Simulation summary

TiN(111), with a full layer of NH in the places of the next N, reaction N-H* + MoF6 → N-MoF5* + HF, 0.93 nm² cell by r2SCAN+rVV10 (remark: not checked against measurements) => reaction energy (from the separated reactants to the adsorbed products) -2.00 eV, reaction energy (from the separated reactants to the separated products) -1.34 eV, desorption energy of the gaseous product 0.66 eV
clean (111) facet of Cu, reaction Ta(NtBu)(NMe2)3 → Ta(NtBu)(NMe2)2* + NMe2* (Ta(NtBu)(NMe2)3 = (tert-butylimido)tris(dimethylamido)tantalum), supercell area of 1.48 nm² by RPBE//r2SCAN+rVV10 (remark: not checked against measurements) => reaction energy (from the separated reactants to the adsorbed products, with the surface annealed) 1.34 eV
a-SiO2 with a surface OH coverage of 4.1 per nm², reaction O-H* + RuCpEt(CO)2 → O-RuEt(CO)2* + CpH (RuCpEt(CO)2 = dicarbonyl(cyclopentadienyl)(ethyl)ruthenium) at a full inhibitor layer of bis(dimethylamino)dimethylsilane (bound by SiMe2(NMe2)2 + H* → SiC4H12N* + C2H7N; 2.1 per nm²), supercell area of 1.45 nm² by ωB97M-V//r2SCAN+rVV10 (remark: not checked against measurements; one patch of a glass that a learned potential made; the slab has a lower form) => reaction energy (from the separated reactants to the adsorbed products) 1.40 eV
amorphous HfO2 slab terminated by 6.7 F per nm², reaction Ru(dmbd)(CO)3 → Ru(dmbd)(CO)2* + CO (Ru(dmbd)(CO)3 = tricarbonyl(2,3-dimethylbutadiene)ruthenium), supercell area of 1.19 nm² by ωB97M-V//r2SCAN+rVV10 (remark: not checked against measurements; one patch of a glass that a learned potential made; the slab has a lower form) => reaction energy (from the separated reactants to the adsorbed products) -0.43 eV, reaction energy (from the separated reactants to the separated products) 0.07 eV, desorption energy of the gaseous product 0.50 eV
distorted bare cubic TaN(100) surface, reaction HfCpCl3 → C5H4Cl3Hf* + H* (by C-H scission, with the H going to the surface's N; HfCpCl3 = trichloro(cyclopentadienyl)hafnium), supercell area of 1.54 nm² by rev-vdW-DF2//r2SCAN+rVV10 (remark: not checked against measurements; a structure isn't fully relaxed; its electronic state is in doubt; the ideal slab's distortion is peculiar to this cell) => reaction energy (from the separated reactants to the adsorbed products, with the surface annealed) -2.55 eV
clean (0001) facet of Ru, reaction Ru(tmm)(CO)3 → Ru(tmm)(CO)2* + CO* (Ru(tmm)(CO)3 = tricarbonyl(trimethylenemethane)ruthenium) at a full inhibitor layer of (dimethylamino)dimethyl(octyl)silane (bound by SiMe2(nOct)(NMe2) → SiC12H28N* + ½ H2; 1.9 per nm²), supercell area of 1.57 nm² by r2SCAN+rVV10 (remark: not checked against measurements) => reaction energy (from the separated reactants to the adsorbed products) -2.85 eV
clean (110) facet of W, reaction HfCp(NMe2)3 → Hf(C5H5)(NMe2)2* + NMe2* (HfCp(NMe2)3 = (cyclopentadienyl)tris(dimethylamido)hafnium) at a full inhibitor layer of (dimethylamino)dimethyl(octyl)silane (bound by SiMe2(nOct)(NMe2) → SiC11H26N* + CH3*; 1.3 per nm²), supercell area of 1.48 nm² by rev-vdW-DF2//r2SCAN+rVV10 (remark: not checked against measurements; the inhibitors move aside, over an unknown barrier) => reaction energy (from the separated reactants to the adsorbed products) 0.78 eV
model native oxide of Mo: a-MoO3, 4.1 OH nm⁻², reaction Ru(EtCp)2 → C14H17Ru* + H* (by C-H scission; Ru(EtCp)2 = bis(ethylcyclopentadienyl)ruthenium) at a full inhibitor layer of ethanol (bound by EtOH + OH* → C2H5O* + H2O; 3.4 per nm²), supercell area of 1.46 nm² by optB88-vdW//r2SCAN+rVV10 (remark: not checked against measurements; its electronic state is in doubt; may be too low, as electrons probably enter the slab's coarsely sampled conduction band; one patch of a glass that a learned potential made; the reference layer relaxed to a lower form) => reaction energy (from the separated reactants to the adsorbed products) -0.90 eV
wurtzite CoO(0001) with 5.7 bridging OH per nm² (a model of cobalt's native oxide), carrying the product of O-H* + RuCpEt(CO)2 → O-RuEt(CO)2* + CpH, reaction RuEt(CO)2* + H2 → RuH(CO)2* + C2H6, supercell area of 1.40 nm² by HSE06-D3(BJ)//r2SCAN+rVV10 (remark: not checked against measurements) => reaction energy (from the separated reactants to the adsorbed products) -1.05 eV, reaction energy (from the separated reactants to the separated products) -0.74 eV, desorption energy of the gaseous product 0.31 eV
amorphous Si3N4 with 4.3 NH2 and 4.3 NH per nm², carrying the product of Ru(PhEt)(Et-chd) → Ru(PhEt)* + Et-chd, reaction Ru(PhEt)* + H2 → Ru(PhEt)(H2) (which leaves the surface, with the co-reactant's H-H bond parted), supercell area of 1.16 nm² by rev-vdW-DF2//r2SCAN+rVV10 (remark: not checked against measurements; its edge-sharing tetrahedra may be unusually reactive; one patch of a glass that a learned potential made; the precursor's own reaction is doubtful; the reference surface relaxed to a lower form; the slab has a lower form; the surface rearranged as it relaxed) => reaction energy (from the separated reactants to the adsorbed products) -0.31 eV